Computed values

compound	case	theory	remark	largest H-Ge-H angle (at the central atom) [degrees]
gaseous Ge2H6⁻	doublet, anion of: digermane	ωB97X-D3(BJ)	the ion is at best metastable	101